Simulation summary

L12 CuNi3 | DFT-PBEsol (remark: doubtful) | average DOS within approximately ±0.2 eV of the Fermi level 1.181 states/eV per atom | Fermi velocity averaged over the Fermi surface 2.671 10⁵ m/s | degree of spin polarisation around EF -57.26 %
TiCoCuAl [P4mm] | RPBE | average DOS within approximately ±0.2 eV of the Fermi level 0.759 states/eV per atom | Fermi velocity averaged over the Fermi surface 2.840 10⁵ m/s
β-cobalt (111) surface, t_film = 8.0 Å | DFT-PBE | average DOS within approximately ±0.2 eV of the Fermi level 0.748 states/eV per atom | degree of spin polarisation around EF -59.99 % | maximum atom-resolved spin moment 1.757 μ_B
N3NbTa2 (010) surface [Amm2, #38], t_film = 5.9 Å | DFT-PBE | average DOS within approximately ±0.2 eV of the Fermi level 0.561 states/eV per atom
α-iron | DFT (LDA) | average DOS within approximately ±0.2 eV of the Fermi level 0.956 states/eV per atom | Fermi velocity averaged over the Fermi surface 4.099 10⁵ m/s | degree of spin polarisation around EF 44.99 % | maximum atom-resolved spin moment 2.153 μ_B; vs observed: ordered moment = 2.18 μB (for Fe, spin moment, 3d plus 4s, neutron diffraction)
Cd2Se2SnTe (11-20) surface [P3m1, #156], t_film = 6.3 Å | DFT-PBE | average DOS within approximately ±0.2 eV of the Fermi level 0.283 states/eV per atom
TiW2 [P-3m1], (11-20) surface, 8.9 Å film | DFT-PBEsol | average DOS within approximately ±0.2 eV of the Fermi level 1.065 states/eV per atom
TaNbS4 [Cm], sheet, 2 layers | PBE+D3(BJ) | average DOS within approximately ±0.2 eV of the Fermi level 0.751 states/eV per atom
GaPb2Sn2 (100) surface [P2/c, #13], t_film = 6.1 Å | DFT-PBEsol (remark: doubtful) | average DOS within approximately ±0.2 eV of the Fermi level 0.326 states/eV per atom
Nb [Im-3m], (110) surface, 6.9 Å film | DFT-PBE | average DOS within approximately ±0.2 eV of the Fermi level 1.264 states/eV per atom
Mo3Nb2, (100) thin film, roughly 13 Å in thickness, a {211} face of the cubic parent, outermost molybdenum substituted with rhenium | DFT (LDA) | average DOS within approximately ±0.2 eV of the Fermi level 0.740 states/eV per atom
Pt2AuAg [C2/m] | DFT (LDA) | average DOS within approximately ±0.2 eV of the Fermi level 0.480 states/eV per atom
HfZrN2 [P4/mmm], (110) surface, 6.8 Å film | DFT-PBEsol | average DOS within approximately ±0.2 eV of the Fermi level 0.351 states/eV per atom
As4P3I3 [Cm], sheet, 2 layers | PBE+D3(BJ) | average DOS within approximately ±0.2 eV of the Fermi level 0.344 states/eV per atom
Ni3Sn4 (001) surface [C2/m, #12], t_film = 10.0 Å | DFT (LDA) | average DOS within approximately ±0.2 eV of the Fermi level 0.606 states/eV per atom
FeMn2Ni [P4mm, #99] | DFT-PBEsol (remark: doubtful) | average DOS within approximately ±0.2 eV of the Fermi level 1.110 states/eV per atom | Fermi velocity averaged over the Fermi surface 2.996 10⁵ m/s | degree of spin polarisation around EF 19.53 % | maximum atom-resolved spin moment 1.873 μ_B
Zr2CS MAX phase [P63/mmc], (11-20) surface, 5.1 Å film | DFT (r2SCAN) | average DOS within approximately ±0.2 eV of the Fermi level 0.415 states/eV per atom
AuZr2 (100) surface [I4/mmm, #139], t_film = 5.0 Å | rev-vdW-DF2 | average DOS within approximately ±0.2 eV of the Fermi level 1.367 states/eV per atom
delta′-dititanium nitride (110) surface [I41/amd, #141], t_film = 5.8 Å | DFT (LDA) | average DOS within approximately ±0.2 eV of the Fermi level 0.986 states/eV per atom
rock-salt HfC [Fm-3m], (110) surface, 6.6 Å film | DFT-PBE | average DOS within approximately ±0.2 eV of the Fermi level 0.265 states/eV per atom
CsCl-type HgLa (110) surface, t_film = 13.8 Å | DFT-PBEsol | average DOS within approximately ±0.2 eV of the Fermi level 1.340 states/eV per atom
Ag2Sr, (110) thin film, ≈8-Å-thick layer | DFT (r2SCAN) | average DOS within approximately ±0.2 eV of the Fermi level 0.479 states/eV per atom
ruthenium, (0001) thin film, thickness ~11 Å, Mo replacing the outermost Ru atoms | optB88-vdW | average DOS within approximately ±0.2 eV of the Fermi level 1.134 states/eV per atom
AgCu2Sn [Cmcm] | DFT-PBEsol (remark: doubtful) | average DOS within approximately ±0.2 eV of the Fermi level 0.278 states/eV per atom
half-Heusler MgPtSb [F-43m], (110) surface, 4.5 Å film | DFT-PBEsol | average DOS within approximately ±0.2 eV of the Fermi level 0.590 states/eV per atom
TiAl2 [Cmmm], (010) surface, 6.0 Å film | optB88-vdW | average DOS within approximately ±0.2 eV of the Fermi level 0.414 states/eV per atom
NbW (100) surface [Cmmm, #65], t_film = 9.6 Å | DFT (LDA) | average DOS within approximately ±0.2 eV of the Fermi level 1.216 states/eV per atom
niobium disulfide (001) surface [P42/mnm, #136], t_film = 6.6 Å | vdW-DF-C09 | average DOS within approximately ±0.2 eV of the Fermi level 0.648 states/eV per atom
Pb2W (0001) surface [P6222, #180], t_film = 7.6 Å | DFT (LDA) | average DOS within approximately ±0.2 eV of the Fermi level 1.327 states/eV per atom
Cu4Zn [I4/m], (110) surface, 12.3 Å film | revPBE | average DOS within approximately ±0.2 eV of the Fermi level 0.308 states/eV per atom
CuNiTi (110) surface [I4mm, #107], t_film = 8.7 Å | DFT-PBE | average DOS within approximately ±0.2 eV of the Fermi level 0.571 states/eV per atom
Fe4Ni (110) surface [I4/m, #87], t_film = 4.4 Å | DFT-PBEsol | average DOS within approximately ±0.2 eV of the Fermi level 1.273 states/eV per atom | degree of spin polarisation around EF -65.91 % | maximum atom-resolved spin moment 2.858 μ_B